Simulation summary

Compound; Case; Functional; Remark; ¹⁷O quadrupole coupling C_Q (eQV_zz/h) [MHz]; ηQ
amorphous InGaZnO4 generated with a cooling rate of 270 K/ps; "O atom (bonded to 3 In and 1 Ga; 2.82 Å from the defect) at an O vacancy (charge +2; the missing O was bonded to 1 In and 2 Zn; nearest metals Zn at 1.9 Å, Zn at 2.3 Å, In at 2.4 Å, Zn at 3.3 Å and In at 3.3 Å)"; r2SCAN; "such values missed their lab check; a learned potential made the glass"; -2.73; 0.49